Computed values

Crystal	Symmetry	System	Theory	Remark	Result
NaCa₃Mg₈P₇S	P3m1	-	HSE	-	calculated band gap 0.95 eV
Ir₂As	Fm3̄m	(110) facet	r²SCAN	-	surface energy γ 1.79 J/m^2
Mg₂InSbN₄	I4̄2m	-	r²SCAN	-	modulus of rigidity (G) 64 GPa; elastic modulus 166 GPa
MgZnSc6Ti8N16	P222	-	r²SCAN	-	modulus of rigidity (G) 180 GPa; elastic modulus 434 GPa
Hf₄PN₃	P6₃/mmc	-	a learned potential, on a structure that the potential relaxed and DFT didn't	-	mean atomic volume of the structure optimised with a machine-learned potential and not with DFT 12.95 Å³ per atom; formation energy from a machine-learning potential on its own relaxed structure without DFT relaxation -1.697 eV per atom; MLP-predicted formation energy with respect to competing phases for a structure relaxed by the MLP only, without DFT 92 meV/atom
RhGa₅	I4/mcm	-	r²SCAN	-	heat of formation -0.32 eV per atom
SiC	Pnnm	start: r²SCAN, carriers: holes	G0W0@r2SCAN, with spin-orbit coupling where it matters, at 300 K	-	DOS mass of holes mdh from G0W0 quasiparticle bands 1.80 m_0
Nb4BAs3	P63/mmc	(11-23) surface	GGA-PBEsol	-	surface energy γ 2.61 J/m^2
Tl3Ni4InO14	R-3m	(10-11) surface, no spin	r2SCAN+U	may be polar	surface energy γ 1.30 J/m^2
SrPtIr₂O₆	Cmmm	-	r²SCAN	-	modulus of rigidity (G) 71 GPa; elastic modulus 192 GPa
rhombohedral CsGeCl₃	-	carriers: holes	HSE06 with spin-orbit coupling where it matters, averaged at 300 K, over all directions	-	average hole effective mass (HSE06) 0.25 m_0
BeGeP2	Pmma	-	r²SCAN	without scattering by electrons	lattice thermal conductivity κa at 300 K from r2SCAN BTE calculations 61.92 W/m·K; κL along b at 300 K (r2SCAN, phonon BTE) 64.50 W/m·K; c-axis lattice thermal conductivity at 300 K from the Boltzmann transport equation with r2SCAN 25.99 W/m·K; κL (avg., isotopically pure, 300 K, r2SCAN-BTE) 55.99 W/m·K; r2SCAN-BTE phonon thermal conductivity at 300 K, maximised over all directions 64.50 W/m·K
HfWTe	P4/nmm	-	r2SCAN+rVV10	-	average volume per atom 21.6 Å³ per atom
Ba₂CdTe₄	Pc	(011) facet	r2SCAN+rVV10	-	surface energy γ 0.51 J/m^2
TlAgGeTe₃	P4/mcc	(110) facet	r²SCAN	-	surface energy γ 0.19 J/m^2
KSn₂Br₅	I4/mcm	carriers: holes	HSE	-	min[E_VB1(k) − E_VB2(k)] for the top two valence bands near the VBM (HSE06) 0.06 eV